DFT results

Compound & Space group & Functional & Result \\
\hline
KMo$_5$O$_{13}$ & P2$_1$ & HSE & sizes of the largest moments within atomic spheres (Mo) 0.95 μB \\
MgFeAl$_6$Si$_2$O$_{12}$(BO$_3$)$_2$ & Pmc2$_1$ & HSE & sizes of the largest moments within atomic spheres (Fe) 3.40 μB \\
RbNaNi$_2$Cl$_8$ & R$\bar{3}$ & HSE & sizes of the largest moments within atomic spheres (Ni) 1.90 μB; sizes of the largest moments within atomic spheres (Cl) 0.19 μB \\
NiSc2GeO6 & R3 & HSE & sizes of the largest moments within atomic spheres (Ni) 1.71 μB \\
Na2AgNiO4 & P2/m & HSE & sizes of the largest moments within atomic spheres (Ni) 1.00 μB \\
Ba2Co(PO4)2 & P21/c & HSE & sizes of the largest moments within atomic spheres (Co) 2.63 μB \\
K$_2$Pa$_2$S$_5$ & Cmce & HSE & sizes of the largest moments within atomic spheres (Pa) 0.85 μB \\
C$_8$H$_{14}$CuN$_4$O$_8$ & P2$_1$/c & HSE & sizes of the largest moments within atomic spheres (Cu) 0.77 μB \\